DFT results

According to DD-PBE0 on HSE06 geometries, the Li–Ca complex (Li_{Al}–Ca_{Al}) in w-AlN (charge -2, spin 1/2, about Cs symmetry, nucleus: Al with 4 N at 1.83 to 1.90 Å, 1.83 Å from the atom with the most spin, mean of 2 alike) has a ²⁷Al nuclear quadrupole coupling constant (NQCC) of -4.36 MHz and a spin density integrated over the atom's Voronoi cell of 0.000 electrons.